Simulation summary

r2SCAN with HSE06 band edges gives O vacancy in SrV2O6 (C2/m) (site 4i at 0.02 0 0.68, in the growth that favours it most) (remark: further charges may be stable; The perfect crystal gains by a distortion that a defect or a carrier set off in another calculation, so it is probably unstable at 0 K, and these numbers are for the undistorted form) a formation energy with Fermi level at valence band top (charge 0) of 1.22 eV.

r2SCAN with HSE06 band edges predicts that a vanadium substitutional on Ga in Ga₂SrO₄ (P2₁) (lattice site 2a (0.22 0.67 0.72), growth environment most favourable for its incorporation) (remark: further charges may be stable) has a formation energy with Fermi level at valence band top (charge +2) of -5.32 eV, a formation energy with Fermi level at valence band top (charge +1) of -2.67 eV and a formation energy with Fermi level at valence band top (charge 0) of 1.17 eV.

r2SCAN+rVV10 predicts that NbTe2 (P63/mmc) has an elastic constant (C33) of 33.0 GPa.

DFT-HSE06 predicts that HfCe₂Rb₂S₆ (C2/m) has a computed band gap of 2.80 eV.

r2SCAN+rVV10 gives the Sb(011̄2)–monolayer WSSe (S side down) interface a spacing of 3.373 Å.

r2SCAN with spin–orbit coupling predicts that Cr₂NbP (Cmcm) has an orbital moments (spins along c, Cr) of -0.006 μB and an orbital moments (spins along b, Cr) of -0.013 μB.

r2SCAN+U+rVV10 gives CoFr₂Cl₆ (Fm3̄m) a mean Bader basin volume (Fr) of 38.8 Å³, a mean Bader basin volume (Co) of 8.5 Å³ and a mean Bader basin volume (Cl) of 29.8 Å³.

r2SCAN with spin–orbit coupling predicts that V₃GaZn₂O₈ (R3̄) has a magnetic anisotropy constant of -0.11 MJ/m³ and a magnetic anisotropy energy of -0.034 meV per magnetic atom.

r2SCAN with HSE06 band edges gives Cl on O's site in pyrite-type SnO2 (Pa-3) (in the growth that favours it most) (remark: further charges may be stable) a formation energy with Fermi level in mid gap of 1.07 eV.

r2SCAN with HSE06 band edges gives Pm on Ca's site in Sr2CaWO6 (P21/c) (in the growth that favours it most) (remark: further charges may be stable) a formation energy with Fermi level at valence band top (charge 0) of 0.55 eV.

r2SCAN+rVV10 predicts that the 197Au Mössbauer spectrum of In₅AuTe₈ (P4̄2m) has a quadrupole splitting (Au) of 0.09 mm/s, a field gradient Vzz (Au) of 0.89 ×10²¹ V/m² and a field gradient's asymmetry (Au) of 0.00.

DFT-r2SCAN gives IrSr (Cmcm) a field gradient Vzz (Ir) of -4.27 ×10²¹ V/m² and a field gradient's asymmetry (Ir) of 0.94.

r2SCAN+rVV10 gives La4SnP2 (Cmcm) an energy above hull of 30 meV/atom, a cohesive energy of 5.27 eV/atom, a states at Fermi level of 0.54 per eV per atom, an unenhanced Sommerfeld coefficient of 8.89 mJ/(mol K²) and a formation energy with spin-orbit coupling of -1.350 eV/atom.

r2SCAN with spin–orbit coupling gives Mn₄NbHf (P3̄m1) a magnetic anisotropy constant of 0.38 MJ/m³ and a magnetic anisotropy energy of 0.054 meV per magnetic atom.

r2SCAN with HSE06's shift predicts that amorphous Sb38Se62 has a computed Tauc gap of 1.499 eV and a refractive index at 1550 nm of 3.103.

DFT-r2SCAN gives PtIr₂V (P4/mmm) a quadrupole coupling size (Ir) of 101 MHz, a highest NQR line (Ir) of 51.2 MHz, a field gradient Vzz (Pt) of -2.08 ×10²¹ V/m² and a field gradient's asymmetry (Pt) of 0.00.

DFT-r2SCAN predicts that the 193Ir Mössbauer spectrum of Ag₂PtIrBa₆ (R3) has a quadrupole splitting (Ir) of -0.23 mm/s, a field gradient Vzz (Ir) of -1.52 ×10²¹ V/m² and a field gradient's asymmetry (Ir) of 0.00.

r2SCAN with spin–orbit coupling gives Ni₁₀YCa (Pmmm) a magnetic anisotropy constant of 0.76 MJ/m³, a magnetic anisotropy energy of 0.076 meV per magnetic atom, a magnetic anisotropy field of 6.2 T, a magnetic hardness parameter of 3.20 and a bound on the energy product of 19 kJ/m³.

HSE06 with spin–orbit coupling predicts that mobile electrons in ZnS (P3m1) has a Seebeck coefficient at 600 K (doping 1e+18 per cm³) of -378 μV/K, a Seebeck coefficient at 600 K (doping 1e+19 per cm³) of -191 μV/K and a Seebeck coefficient at 600 K (doping 1e+20 per cm³) of -58 μV/K.

DFT-r2SCAN predicts that Ba2Sc2(B2O5)(BO3)2 (C2/c) (at 300 K) has a four phonon percent of heat carrying phonons scattering of 12 and a tunnelling percent of conductivity of 30.

DFT-r2SCAN gives Sc₄CN (C2/m) a field gradient Vzz (C) of 0.80 ×10²¹ V/m², a field gradient's asymmetry (C) of 0.19, a field gradient Vzz (N) of 0.83 ×10²¹ V/m², a field gradient's asymmetry (N) of 0.64, a quadrupole coupling size (N) of 0.409 MHz and a highest NQR line (N) of 0.372 MHz.

DFT-r2SCAN gives Pm2UO6 (Immm) (remark: 4f levels left out) a formation energy with spin-orbit coupling of -3.690 eV/atom.

DFT-r2SCAN gives Ir₄CeB₄ (P4₂/n) a field gradient Vzz (Ir) of -11.9 ×10²¹ V/m², a field gradient's asymmetry (Ir) of 0.87, a quadrupole coupling size (Ir) of 235 MHz and a highest NQR line (Ir) of 131 MHz.

DFT-r2SCAN predicts that Y₂CBi (P6₃/mmc) has a daylight through a 10 nm film of 31 %.

DFT-r2SCAN predicts that IrPaCsO₆ (Imma) has a field gradient Vzz (Ir) of 11.9 ×10²¹ V/m² and a field gradient's asymmetry (Ir) of 0.20.

DFT-r2SCAN predicts that HgZn2O3 (Fdd2) has a rms displacement at 298 K (O, a) of 0.109 Å, a rms displacement at 298 K (O, b) of 0.105 Å and a rms displacement at 298 K (O, c) of 0.108 Å.

DFT-r2SCAN gives AlFeSm₃S₇ (P6₃) a magnon bandwidth of 35 meV.

DFT-r2SCAN gives Sn₄AuPd₃Sr₂ (P4̄m2) a quadrupole coupling size (Au) of 55.5 MHz and a highest NQR line (Au) of 27.7 MHz.

HSE06 with spin–orbit coupling predicts that p-type carriers in hexagonal Laves phase Al₂Hf has a Seebeck coefficient at 600 K (doping 1e+18 per cm³) of -2 μV/K, a Seebeck coefficient at 600 K (doping 1e+19 per cm³) of -2 μV/K and a Seebeck coefficient at 600 K (doping 1e+20 per cm³) of 3 μV/K.

r2SCAN with spin–orbit coupling predicts that PdFeZr₄ (P4/mcc) has an orbital moments (spins along a, Fe) of 0.042 μB.

DFT-r2SCAN predicts that InAu₁₁Y (C2/m) has a field gradient's asymmetry (Y) of 0.11.

r2SCAN+rVV10 predicts that the cubic ZrRu(100)/cubic In₂O₃(100) interface (remark: this method failed a lab check: work of separation) has a work of separation of 3.70 J/m².